When rhombohedral Li₄GaAl₃O₈ (space group R3̄m, No. 166) is calculated with DFT-r2SCAN, the hole effective mass mh* in the (001) plane is 2.4 m₀ and the hole effective mass along c is 2.6 m₀. When orthorhombic PbP₆N₁₂H₄ (space group Fmm2, No. 42) is calculated with DFT-r2SCAN, the hole effective mass along c is 1.8 m₀, the hole effective mass along the a axis is 3.0 m₀ and the m*h,b is 8.5 m₀. We ran r2SCAN+rVV10 on monoclinic K₅NaI₆ (space group C2/m, No. 12) and found that its mh* at 2° from [101] is 2.2 m₀, its mh* at 2° from [101̄] is 2.4 m₀ and its m*h,b is 2.4 m₀. When orthorhombic Zr₆O₁₁ (space group Pmm2, No. 25) is calculated with DFT-r2SCAN, the hole effective mass along the a axis is 0.75 m₀ and the m*h,b is 2.6 m₀.